compound  symmetry  system  method  remark  initial-state Y 3d BE shift vs. pristine bulk (one atom at 3.0 Å from the defect center, lower-valued of 2 distinct environments there) [eV]  initial-state Y 3d core-level shift (CLS, binding-energy scale) from pristine bulk for one atom in the shell 3.0 Å from the defect center, higher in value of the shell's 2 site classes [eV]  Y 3d binding energy shift relative to defect-free bulk in the initial-state approximation (single atom 3.3 Å from the defect centre) [eV]  initial-state chemical shift of the Y 3d binding energy with respect to the defect-free host, averaged over 2 atoms located 4.4 Å from the center of the defect [eV]
cubic Y2O3  Ia-3  Ca on Y's site next to a vacancy of O, charge +1, on the Y site with 6 O at 2.28 Å  r2SCAN  such values missed their lab check, which had only other elements  0.30  0.48  0.52  0.04